Simulation summary

formula  space group  theory  surface energy per unit area [J m-2]
monoclinic InGa2Te3(001) surface  C2/m  r²SCAN+rVV10  0.09